Relaxed structures from a DFT study of Mg substituting for Al at the Σ3 (111)[1-10] symmetric tilt grain boundary in CsCl-type RuAl

They can include metastable forms and reference structures, such as a clean host or a free molecule. Learned potentials proposed many of the starting structures, and made any amorphous part.

A periodic cell (Al55MgRu56), relaxed in r2SCAN with the first 20 atoms held:
112
Lattice="8.4373 0 0 4.2186 7.3069 0 0 0 24.9677" pbc="T T T"
Al 4.219 1.218 0
Al 8.437 1.218 0
Al 6.328 4.871 0
Al 10.547 4.871 0
Ru 2.109 0 1.16
Ru 6.328 0 1.16
Ru 4.219 3.653 1.16
Ru 8.437 3.653 1.16
Al 2.109 2.436 1.958
Al 6.328 2.436 1.958
Al 4.219 6.089 1.958
Al 8.437 6.089 1.958
Al 2.109 2.436 23.01
Al 6.328 2.436 23.01
Al 4.219 6.089 23.01
Al 8.437 6.089 23.01
Ru 2.109 0 23.808
Ru 6.328 0 23.808
Ru 4.219 3.653 23.808
Ru 8.437 3.653 23.808
Ru 4.219 1.217 2.615
Ru 8.437 1.217 2.615
Ru 6.328 4.87 2.615
Ru 10.547 4.871 2.615
Al 4.219 3.652 3.749
Al 8.437 3.652 3.748
Al 6.328 7.305 3.748
Al 10.547 7.305 3.746
Ru 2.11 2.434 4.488
Ru 6.328 2.434 4.488
Ru 4.219 6.088 4.488
Ru 8.438 6.088 4.488
Al 4.218 1.218 5.356
Al 8.438 1.218 5.356
Al 6.328 4.871 5.359
Al 10.547 4.87 5.356
Ru 6.328 0 6.233
Ru 4.221 3.655 6.237
Ru 8.436 3.655 6.237
Ru 6.328 7.305 6.237
Al 2.11 2.437 7.114
Al 6.328 2.438 7.119
Al 4.22 6.09 7.119
Al 8.437 6.09 7.119
Ru 4.223 1.218 7.98
Ru 8.434 1.218 7.981
Ru 6.328 4.874 7.994
Ru 10.547 4.879 7.98
Al 2.11 0.003 8.729
Al 6.328 0.003 8.724
Al 4.218 3.656 8.729
Al 8.438 3.656 8.729
Ru 2.109 2.437 9.786
Ru 6.329 2.42 9.869
Ru 4.205 6.099 9.87
Ru 8.453 6.099 9.872
Al 4.193 1.234 10.521
Al 8.464 1.234 10.523
Al 10.548 4.841 10.522
Al 6.328 4.871 10.515
Ru 6.328 0 11.318
Ru 4.252 3.672 11.323
Ru 8.405 3.673 11.323
Ru 6.329 7.268 11.323
Mg 2.11 2.436 12.484
Al 6.328 2.429 12.482
Al 4.211 6.094 12.484
Al 8.444 6.094 12.486
Ru 4.251 3.672 13.646
Ru 8.403 3.671 13.645
Ru 6.326 7.268 13.645
Ru 6.327 0 13.65
Al 4.191 1.232 14.446
Al 8.463 1.233 14.447
Al 10.546 4.841 14.445
Al 6.328 4.871 14.453
Ru 6.327 2.419 15.096
Ru 4.203 6.098 15.097
Ru 8.451 6.098 15.099
Ru 2.109 2.437 15.182
Al 2.109 0.003 16.239
Al 6.327 0.002 16.244
Al 4.217 3.655 16.239
Al 8.437 3.655 16.239
Ru 4.222 1.217 16.988
Ru 8.432 1.217 16.988
Ru 6.327 4.873 16.974
Ru 10.546 4.878 16.987
Al 6.327 2.437 17.849
Al 4.218 6.09 17.849
Al 8.436 6.09 17.849
Al 2.109 2.437 17.855
Ru 6.327 0 18.735
Ru 4.22 3.654 18.731
Ru 8.435 3.654 18.731
Ru 6.327 7.305 18.731
Al 4.217 1.217 19.612
Al 8.438 1.217 19.612
Al 6.328 4.87 19.609
Al 10.546 4.869 19.612
Ru 2.109 2.434 20.48
Ru 6.327 2.434 20.48
Ru 4.218 6.087 20.48
Ru 8.437 6.087 20.48
Al 4.218 3.651 21.22
Al 8.437 3.652 21.22
Al 6.328 7.305 21.219
Al 10.546 7.305 21.222
Ru 4.218 1.217 22.353
Ru 8.437 1.217 22.353
Ru 6.328 4.87 22.353
Ru 10.546 4.87 22.353

A periodic cell (Al55MgRu56), relaxed in r2SCAN with the first 20 atoms held:
112
Lattice="8.4373 0 0 4.2186 7.3069 0 0 0 24.9677" pbc="T T T"
Al 4.219 1.218 0
Al 8.437 1.218 0
Al 6.328 4.871 0
Al 10.547 4.871 0
Ru 2.109 0 1.16
Ru 6.328 0 1.16
Ru 4.219 3.653 1.16
Ru 8.437 3.653 1.16
Al 2.109 2.436 1.958
Al 6.328 2.436 1.958
Al 4.219 6.089 1.958
Al 8.437 6.089 1.958
Al 2.109 2.436 23.01
Al 6.328 2.436 23.01
Al 4.219 6.089 23.01
Al 8.437 6.089 23.01
Ru 2.109 0 23.808
Ru 6.328 0 23.808
Ru 4.219 3.653 23.808
Ru 8.437 3.653 23.808
Ru 4.219 1.217 2.617
Ru 8.437 1.217 2.616
Ru 6.328 4.87 2.616
Ru 10.547 4.87 2.616
Al 4.219 3.651 3.75
Al 8.438 3.652 3.751
Al 6.329 7.305 3.751
Al 10.546 7.305 3.75
Ru 2.11 2.434 4.491
Ru 6.328 2.434 4.491
Ru 4.219 6.087 4.49
Ru 8.438 6.087 4.491
Al 4.219 1.217 5.367
Al 8.438 1.217 5.359
Al 6.328 4.87 5.359
Al 10.547 4.87 5.358
Ru 4.219 3.656 6.24
Ru 8.438 3.654 6.242
Ru 6.326 7.305 6.24
Ru 10.549 7.305 6.24
Al 2.11 2.437 7.122
Al 6.329 2.437 7.122
Al 4.219 6.09 7.122
Al 8.438 6.09 7.122
Ru 4.219 1.22 7.977
Ru 8.438 1.216 7.985
Ru 6.326 4.875 7.985
Ru 10.55 4.875 7.984
Al 2.125 0.011 8.738
Al 6.313 0.011 8.737
Al 4.219 3.638 8.736
Al 8.438 3.655 8.737
Ru 2.095 2.446 9.861
Ru 6.344 2.446 9.863
Ru 4.219 6.089 9.863
Ru 8.438 6.071 9.861
Al 8.439 1.238 10.508
Al 6.347 4.862 10.51
Al 10.529 4.862 10.51
Mg 4.219 1.217 10.705
Ru 4.22 3.737 11.324
Ru 8.438 3.652 11.335
Ru 6.254 7.264 11.326
Ru 10.622 7.264 11.325
Al 2.104 2.44 12.475
Al 6.332 2.44 12.476
Al 4.218 6.089 12.518
Al 8.437 6.084 12.474
Ru 2.116 0.003 13.643
Ru 6.319 0.003 13.642
Ru 4.217 3.643 13.642
Ru 8.437 3.652 13.654
Al 4.218 1.217 14.439
Al 8.436 1.209 14.441
Al 6.319 4.874 14.441
Al 10.553 4.875 14.441
Ru 2.103 2.438 15.097
Ru 6.332 2.438 15.098
Ru 4.218 6.089 15.115
Ru 8.436 6.083 15.096
Al 2.109 0.001 16.236
Al 6.327 0.001 16.235
Al 4.218 3.654 16.235
Al 8.436 3.655 16.244
Ru 4.218 1.219 16.972
Ru 8.437 1.218 16.976
Ru 6.327 4.872 16.976
Ru 10.546 4.872 16.976
Al 2.109 2.436 17.846
Al 6.327 2.436 17.846
Al 4.218 6.089 17.849
Al 8.437 6.089 17.845
Ru 2.109 0 18.727
Ru 6.327 0 18.726
Ru 4.218 3.652 18.726
Ru 8.437 3.653 18.729
Al 4.218 1.216 19.606
Al 8.437 1.216 19.607
Al 6.327 4.87 19.607
Al 10.546 4.87 19.607
Ru 2.109 2.433 20.478
Ru 6.327 2.433 20.478
Ru 4.218 6.087 20.479
Ru 8.437 6.087 20.478
Al 4.218 3.651 21.217
Al 8.437 3.651 21.218
Al 6.328 7.305 21.217
Al 10.546 7.305 21.217
Ru 4.218 1.216 22.353
Ru 8.437 1.216 22.353
Ru 6.328 4.87 22.353
Ru 10.546 4.87 22.353

A slab (Al55MgRu56, net moment 9 μB), relaxed in r2SCAN with the first 20 atoms held:
112
Lattice="8.4373 0 0 4.2186 7.3069 0 0 0 36.33" pbc="T T F"
Al 2.105 2.441 15.773
Al 6.323 2.441 15.773
Al 4.214 6.095 15.773
Al 8.433 6.095 15.773
Ru 2.105 0.006 16.574
Ru 6.323 0.006 16.574
Ru 4.214 3.659 16.574
Ru 8.433 3.659 16.574
Al 4.214 1.224 17.731
Al 8.433 1.224 17.731
Al 6.323 4.877 17.731
Al 10.542 4.877 17.731
Ru 2.105 0.006 18.892
Ru 6.323 0.006 18.892
Ru 4.214 3.659 18.892
Ru 8.433 3.659 18.892
Al 2.105 2.441 19.678
Al 6.323 2.441 19.678
Al 4.214 6.095 19.678
Al 8.433 6.095 19.678
Ru 4.048 3.621 6.49
Ru 8.267 3.62 6.491
Ru 6.491 7.273 6.49
Ru 10.707 7.274 6.49
Al 4.37 1.217 7.217
Al 8.59 1.215 7.216
Al 6.167 4.868 7.216
Al 10.386 4.87 7.217
Ru 2.209 2.453 7.918
Ru 6.429 2.452 7.919
Ru 4.11 6.106 7.919
Ru 8.327 6.107 7.918
Al 2.059 0.011 8.976
Al 6.278 0.011 8.976
Al 4.26 3.664 8.976
Al 8.479 3.665 8.977
Ru 4.206 1.226 9.763
Ru 8.425 1.227 9.762
Ru 6.332 4.88 9.763
Ru 10.55 4.88 9.763
Al 2.102 2.443 10.619
Al 6.321 2.443 10.619
Al 4.217 6.097 10.619
Al 8.436 6.097 10.619
Ru 2.104 0.005 11.483
Ru 6.322 0.006 11.483
Ru 4.215 3.659 11.483
Ru 8.434 3.659 11.483
Al 4.215 1.224 12.384
Al 8.434 1.224 12.383
Al 6.322 4.878 12.383
Al 10.541 4.878 12.384
Ru 2.107 2.442 13.242
Ru 6.326 2.442 13.242
Ru 4.212 6.096 13.242
Ru 8.431 6.096 13.242
Al 2.103 0.006 13.98
Al 6.322 0.006 13.98
Al 4.216 3.66 13.98
Al 8.434 3.66 13.98
Ru 4.213 1.224 15.11
Ru 8.432 1.224 15.11
Ru 6.324 4.878 15.111
Ru 10.543 4.877 15.11
Ru 4.212 1.225 20.356
Ru 8.434 1.225 20.356
Ru 6.323 4.878 20.351
Ru 10.542 4.876 20.356
Al 2.104 0.008 21.484
Al 6.323 0.005 21.481
Al 4.212 3.658 21.484
Al 8.435 3.658 21.484
Ru 2.104 2.442 22.228
Ru 6.323 2.442 22.212
Ru 4.214 6.095 22.212
Ru 8.432 6.095 22.212
Al 4.215 1.224 23.083
Al 8.432 1.224 23.083
Al 6.323 4.878 23.065
Al 10.542 4.878 23.082
Ru 2.104 0.01 23.983
Ru 6.323 0.006 23.978
Ru 4.21 3.658 23.983
Ru 8.436 3.658 23.983
Al 6.323 2.435 24.801
Al 4.209 6.098 24.801
Al 8.437 6.098 24.801
Al 2.104 2.442 24.871
Ru 4.213 1.224 25.698
Ru 8.433 1.224 25.699
Ru 6.323 4.876 25.669
Ru 10.542 4.877 25.698
Al 2.104 0.019 26.561
Al 6.323 0.006 26.562
Al 4.201 3.652 26.562
Al 8.445 3.652 26.561
Ru 6.323 2.432 27.37
Ru 4.206 6.098 27.369
Ru 8.44 6.098 27.369
Ru 2.104 2.44 27.518
Al 6.323 4.877 28.18
Al 4.212 1.224 28.264
Al 8.434 1.224 28.264
Al 10.542 4.874 28.264
Ru 4.286 3.7 29.137
Ru 8.36 3.7 29.137
Ru 6.323 7.228 29.136
Ru 6.323 0.005 29.172
Al 6.323 2.417 29.84
Al 4.196 6.104 29.84
Al 8.45 6.104 29.84
Mg 2.104 2.438 30.179

A slab (Al55MgRu56, net moment 6.6 μB), relaxed in r2SCAN with the first 20 atoms held:
112
Lattice="8.4373 0 0 4.2186 7.3069 0 0 0 36.33" pbc="T T F"
Al 2.105 2.441 15.773
Al 6.323 2.441 15.773
Al 4.214 6.095 15.773
Al 8.433 6.095 15.773
Ru 2.105 0.006 16.574
Ru 6.323 0.006 16.574
Ru 4.214 3.659 16.574
Ru 8.433 3.659 16.574
Al 4.214 1.224 17.731
Al 8.433 1.224 17.731
Al 6.323 4.877 17.731
Al 10.542 4.877 17.731
Ru 2.105 0.006 18.892
Ru 6.323 0.006 18.892
Ru 4.214 3.659 18.892
Ru 8.433 3.659 18.892
Al 2.105 2.441 19.678
Al 6.323 2.441 19.678
Al 4.214 6.095 19.678
Al 8.433 6.095 19.678
Mg 2.098 2.436 5.386
Ru 4.266 3.681 6.444
Ru 8.372 3.701 6.465
Ru 6.332 7.244 6.463
Ru 6.323 0.004 6.569
Al 4.135 1.275 7.209
Al 8.515 1.268 7.209
Al 10.554 4.781 7.207
Al 6.301 4.872 7.251
Ru 6.329 2.378 7.886
Ru 4.158 6.132 7.894
Ru 8.481 6.12 7.871
Ru 2.103 2.441 8.087
Al 2.104 0.005 8.949
Al 4.217 3.662 8.938
Al 6.323 0.007 9.026
Al 8.431 3.659 8.95
Ru 4.218 1.223 9.773
Ru 8.43 1.223 9.776
Ru 6.323 4.878 9.753
Ru 10.541 4.882 9.772
Al 6.324 2.445 10.606
Al 4.216 6.094 10.607
Al 8.43 6.094 10.604
Al 2.106 2.442 10.652
Ru 6.323 0.006 11.502
Ru 4.221 3.663 11.473
Ru 8.427 3.664 11.477
Ru 6.324 7.306 11.477
Al 4.21 1.228 12.386
Al 8.438 1.227 12.387
Al 6.324 4.878 12.383
Al 10.544 4.872 12.386
Ru 2.105 2.442 13.246
Ru 6.324 2.44 13.239
Ru 4.213 6.096 13.239
Ru 8.434 6.096 13.238
Al 2.105 0.004 13.977
Al 6.324 0.006 13.991
Al 4.217 3.661 13.975
Al 8.431 3.661 13.977
Ru 4.213 1.225 15.109
Ru 8.434 1.225 15.109
Ru 6.324 4.878 15.109
Ru 10.542 4.876 15.11
Ru 6.324 4.878 20.349
Ru 4.212 1.226 20.358
Ru 8.435 1.226 20.358
Ru 10.542 4.875 20.358
Al 2.105 0.009 21.485
Al 6.323 0.006 21.479
Al 4.211 3.658 21.485
Al 8.436 3.658 21.485
Ru 2.105 2.442 22.23
Ru 6.323 2.442 22.211
Ru 4.214 6.095 22.211
Ru 8.433 6.095 22.211
Al 4.215 1.223 23.078
Al 8.431 1.223 23.078
Al 6.323 4.878 23.051
Al 10.542 4.879 23.078
Ru 2.105 0.01 23.986
Ru 6.323 0.006 23.976
Ru 4.211 3.658 23.986
Ru 8.436 3.658 23.986
Al 6.323 2.431 24.8
Al 4.205 6.101 24.799
Al 8.442 6.101 24.799
Al 2.105 2.442 24.886
Ru 6.323 4.878 25.647
Ru 4.21 1.226 25.69
Ru 8.437 1.226 25.69
Ru 10.542 4.873 25.691
Al 2.105 0.024 26.565
Al 6.323 0.007 26.558
Al 4.199 3.651 26.565
Al 8.448 3.651 26.565
Ru 6.323 2.453 27.362
Ru 4.224 6.089 27.361
Ru 8.423 6.089 27.361
Ru 2.105 2.441 27.571
Al 4.226 1.218 28.242
Al 8.421 1.218 28.242
Al 6.323 4.878 28.201
Al 10.542 4.89 28.243
Ru 4.257 3.683 29.123
Ru 8.39 3.683 29.123
Ru 6.323 7.266 29.122
Ru 6.323 0.006 29.158
Al 6.323 2.422 29.82
Al 4.199 6.103 29.819
Al 8.448 6.103 29.819

A slab (Al55MgRu56, net moment 9 μB), relaxed in r2SCAN with the first 20 atoms held:
112
Lattice="8.4373 0 0 4.2186 7.3069 0 0 0 36.33" pbc="T T F"
Al 2.105 2.441 15.773
Al 6.323 2.441 15.773
Al 4.214 6.095 15.773
Al 8.433 6.095 15.773
Ru 2.105 0.006 16.574
Ru 6.323 0.006 16.574
Ru 4.214 3.659 16.574
Ru 8.433 3.659 16.574
Al 4.214 1.224 17.731
Al 8.433 1.224 17.731
Al 6.323 4.877 17.731
Al 10.542 4.877 17.731
Ru 2.105 0.006 18.892
Ru 6.323 0.006 18.892
Ru 4.214 3.659 18.892
Ru 8.433 3.659 18.892
Al 2.105 2.441 19.678
Al 6.323 2.441 19.678
Al 4.214 6.095 19.678
Al 8.433 6.095 19.678
Ru 4.048 3.62 6.491
Ru 8.267 3.62 6.491
Ru 6.489 7.274 6.49
Ru 10.708 7.274 6.491
Al 4.37 1.215 7.217
Al 8.589 1.215 7.216
Al 6.167 4.869 7.216
Al 10.385 4.869 7.217
Ru 2.21 2.453 7.918
Ru 6.428 2.453 7.918
Ru 4.109 6.106 7.919
Ru 8.328 6.106 7.918
Al 2.059 0.011 8.977
Al 6.278 0.011 8.977
Al 4.26 3.664 8.977
Al 8.478 3.664 8.977
Ru 4.206 1.227 9.763
Ru 8.425 1.227 9.763
Ru 6.331 4.88 9.763
Ru 10.55 4.88 9.763
Al 2.102 2.443 10.619
Al 6.321 2.443 10.619
Al 4.217 6.097 10.619
Al 8.435 6.097 10.619
Ru 2.104 0.006 11.483
Ru 6.322 0.006 11.483
Ru 4.215 3.659 11.483
Ru 8.434 3.659 11.483
Al 4.215 1.224 12.384
Al 8.434 1.224 12.384
Al 6.322 4.878 12.384
Al 10.541 4.878 12.384
Ru 2.107 2.442 13.242
Ru 6.325 2.442 13.242
Ru 4.212 6.095 13.242
Ru 8.431 6.095 13.242
Al 2.103 0.006 13.98
Al 6.322 0.006 13.98
Al 4.216 3.66 13.98
Al 8.434 3.66 13.98
Ru 4.213 1.224 15.11
Ru 8.432 1.224 15.111
Ru 6.324 4.878 15.111
Ru 10.543 4.878 15.111
Ru 4.214 1.224 20.357
Ru 8.433 1.224 20.356
Ru 6.323 4.878 20.356
Ru 10.542 4.878 20.356
Al 2.106 0.006 21.485
Al 6.323 0.006 21.485
Al 4.214 3.658 21.485
Al 8.433 3.659 21.481
Ru 2.104 2.442 22.215
Ru 6.324 2.442 22.215
Ru 4.214 6.095 22.212
Ru 8.433 6.094 22.215
Al 4.214 1.224 23.078
Al 8.433 1.222 23.078
Al 6.322 4.878 23.077
Al 10.543 4.878 23.077
Ru 2.105 0.006 23.983
Ru 6.323 0.006 23.983
Ru 4.214 3.659 23.984
Ru 8.433 3.659 23.977
Al 2.103 2.442 24.808
Al 6.326 2.442 24.808
Al 4.214 6.095 24.8
Al 8.433 6.092 24.808
Ru 4.214 1.222 25.679
Ru 8.433 1.215 25.69
Ru 6.317 4.879 25.69
Ru 10.548 4.879 25.69
Al 2.116 0.011 26.592
Al 6.312 0.011 26.593
Al 4.214 3.644 26.593
Al 8.432 3.658 26.562
Ru 2.073 2.458 27.383
Ru 6.355 2.458 27.383
Ru 4.214 6.093 27.369
Ru 8.433 6.057 27.383
Al 8.433 1.216 28.241
Al 6.318 4.879 28.241
Al 10.547 4.879 28.241
Mg 4.214 1.222 28.353
Ru 4.214 3.719 29.221
Ru 8.433 3.658 29.195
Ru 6.27 7.281 29.221
Ru 10.595 7.281 29.221
Al 2.094 2.443 29.834
Al 6.334 2.443 29.835
Al 4.214 6.092 29.844
Al 8.433 6.08 29.835
